- BaPbP₂S₆ (P2₁): HSE06 calculated minimum vertical gap between the valence and conduction bands 3.61 eV